When a vacancy on the La sublattice in LaBiO4 in C2/c is calculated with r2SCAN with HSE06 band edges (remark: further charges may be stable), the unpaired electron count at charge +3 is 0.00, the unpaired electron count at charge +1 is 2, the unpaired electron count at charge -1 is 0.00 and the unpaired electron count at charge -3 is 0.00.
We ran HSE on LiTl2CuSe2 in Ibam and found that its theoretical energy band gap of an isolated layer is 1.56 eV.
When a BiSbSe3(103) slab in Pnma (outermost layer Se (out of BiSbSe), subsurface Sb, Se, Bi, Se and Se, from the bulk band edges) is calculated with HSE, the VBM depth below vacuum is 5.6 eV.
When a Ca2NiPtO6(20-1) slab in C2/m (outermost layer a half-occupied layer of Ni, subsurface 2 O) is calculated with r²SCAN, the E_surf is 1.4 J/m².
When a CdZnSeS(10-12) slab in P3m1 (outermost layer a half-occupied layer of Cd, subsurface Se and, on the other side, outermost layer a half-occupied layer of Cd, subsurface S) is calculated with r²SCAN, the averaged surface energy E_surf is 0.63 J/m², the filled surface-state level above Ev is 0.83 eV and the half the trace of the mean surface stress tensor (tensile positive) is 0.1 N/m.
We ran HSE on a vacancy–H defect pair (V(O)–H(i)) in monoclinic HfO2 and found that its metastable trap level Et − Ev (3+/2+) is 3.53 eV and its metastable trap depth Ec − Et (3+/2+) is 2.15 eV.
When an AgCu3F6(20-1) slab in C2/m (outermost layer 2 F, subsurface F, pattern: 2 of 2 that end so) is calculated with r²SCAN, the outward displacement of the outermost F atoms relative to the slab centre is -0.47 Å.
When Cl on O's site in pyrochlore Sc2Si2O7 in Fd-3m (site 48f at 0.43 0.12 0.12) is calculated with r2SCAN with HSE06 band edges (remark: further charges may be stable), the unpaired electron count at charge +1 is 0.00 and the unpaired electron count at charge 0 is 1.
When a C dopant on a Sb site in InAlSb2 in P-4m2 is calculated with r2SCAN+rVV10 with HSE06 band edges, the trap level Et − Ev (0/-) is 0.03 eV and the trap depth Ec − Et (0/-) is 1.23 eV.
We ran r²SCAN on a Heusler Co2ZnGe(111) slab (outermost layer a half-occupied layer of Co, subsurface Ge) and found that its E_vac − EF is 4.3 eV.
When K migration by the interstitial mechanism in In2O3 (bixbyite, charge +1) is calculated with RPA+ on HSE06's orbitals (remark: this method missed its lab check), the three-dimensional diffusion barrier is 1.99 eV.
When a delta-Ni2Al3(10-10) slab (outermost layer Al, subsurface NiAl) is calculated with r²SCAN, the E_vac − EF is 4.0 eV.
When BaSr3Pt in I4mm is calculated with r2SCAN+rVV10, the formation energy per atom is -0.4 eV/atom.
When interstitial H in InSiTe3 in P-31m is calculated with r2SCAN+rVV10 with HSE06 band edges, the trap level Et − Ev (+/-) is 0.81 eV and the trap depth Ec − Et (+/-) is 0.15 eV.
When Sc on Mg's site in LiMg4Os2H13 in P63/mmc (site 4f at 1/3 2/3 0.55) is calculated with HSE (remark: further charges may be stable), the trap level Et − Ev (+/0) is 3.88 eV, the trap depth Ec − Et (+/0) is 0.71 eV, the trap level Et − Ev (0/-) is 4.41 eV and the trap depth Ec − Et (0/-) is 0.18 eV.
We ran r2SCAN with HSE06 band edges on a Te dopant on an I site in DyBi2O4I in P4/mmm (remark: 4f levels left out) and found that its trap level Et − Ev (0/-) is 1.18 eV and its trap depth Ec − Et (0/-) is 0.99 eV.
We ran r2SCAN with HSE06 band edges on F on O's site in Sr2GaNbO6 in I4/m (site 8h at 0.22 0.28 0, in the growth that favours it most) (remark: further charges may be stable) and found that its formation energy at the VBM for charge state +1 is -2.54 eV and its formation energy at the VBM for charge state 0 is 1.46 eV.
We ran r2SCAN with HSE06 band edges on a F dopant on an O site in NaBS2O8 in P2/c (at (x, y, z) = (0.16, 0.15, 0.99), Wyckoff 4g) and found that its 0–0 transition energy for electron capture starting from charge state 0 is 3.57 eV, its relaxation energy E_rel (electron capture, initial charge 0) is 2.02 eV, its ⟨ħω⟩ (e⁻ capture, initial q = 0) is 83 meV, its S (Huang–Rhys, lower bound) for e⁻ capture at q = 0 is 24.4, its classical electron capture barrier ΔEb (initial charge 0) is 0.30 eV and its vertical emission energy for radiative electron capture by the 0 state is 1.55 eV.
We ran r²SCAN on a configurationally random alloy of Zr2Co0.75Ir0.25 in I4/mcm and found that its average magnitude of the local Co spin moment (atomic spheres) is 0.89 μ_B.
When a random alloy of SrW0.5Cr0.5O4 in I41/a is calculated with r²SCAN, the average first-neighbour W–O interatomic distance is 1.78 Å and the average first-neighbour Cr–O interatomic distance is 1.65 Å.
When F on Se's site in AgGa3As2Se2 in P-4m2 is calculated with HSE, the trap level Et − Ev (+/-) is 0.70 eV and the trap depth Ec − Et (+/-) is 0.24 eV.
When F on O's site in Sr3GeO in Pnma is calculated with r2SCAN+rVV10 with HSE06 band edges, the trap level Et − Ev (+/0) is 0.73 eV and the trap depth Ec − Et (+/0) is 0.01 eV.
We ran HSE on a Sr–Y defect pair (Sr(Zr)–Y(Zr)) in monoclinic ZrO2 (remark: shallow levels aren't counted) and found that its minimum stable charge is -3 e.
When SbTe2Se6 in C2/m is calculated with r2SCAN+rVV10, the cell volume per atom is 27 A^3/atom.